DFT results

- near-interface N dangling bond back-bonded to three Ga atoms in Al2O3/GaN(0001), 1.0 Å into the GaN from interface 2, the N face, (000-1), of GaN against Al2O3, total charge +1, reaction: among the atoms of N-H + H on an anion, a step that breaks N-H, O-H, Al-O, Al-O and Al-O and forms N-H, O-Al and O-H: HISS (remark: one path at one site in one model; a more direct path may be much lower; more than one step, with one saddle converged; not checked against measurements) energy of the transition state relative to the neutral dangling bond alone, H2 in the gas and a hole at the valence edge of GaN -2.87 eV
- N DB with three Ga back bonds near the Si3N4/GaN interfaces on the polar faces, 1.0 Å into the GaN from interface 2, the N face, (000-1), of GaN against Si3N4, total charge +1, reaction: N-H + H on an anion → bare N + H2: HISS (remark: one path at one site in one model; the bonds that change differ from those named; the H2 is bound to the site; a doubtful saddle; no saddle lies above both ends; more than one step, with one saddle converged; a lower spin state wasn't relaxed; not checked against measurements) energy of the transition state relative to the neutral dangling bond alone, H2 in the gas and a hole at the valence edge of GaN -0.78 eV